{"compound": "LaSc2InN", "space_group": "P4/mmm", "method": "r2SCAN+SOC", "remark": "doubtful: the cell and its end members may not have kept one structure", "enthalpy of mixing ΔH_mix from the Pm-3m end members Sc3InN and La3InN [meV/atom]": 166.0}
{"compound": "ordered Hf0.75Zr0.25O2", "space_group": "P2/m", "method": "GGA-PBEsol", "remark": "without LO-TO splitting", "top zone-centre optical mode [cm-1]": 792}
{"compound": "Ba3SnS4", "space_group": "Pmm2", "system": "at 4 GPa", "method": "r²SCAN", "lowest optical-branch frequency at the BZ center (negative for an imaginary mode) [cm-1]": 40.90, "average high-frequency dielectric constant": 6.521, "direction-averaged n(0)": 2.554}
{"compound": "ordered NaAuBaTe0.5Se1.5", "space_group": "P1", "method": "PET-OMat-S (machine-learned potential)", "E_f [eV per atom]": -1.17}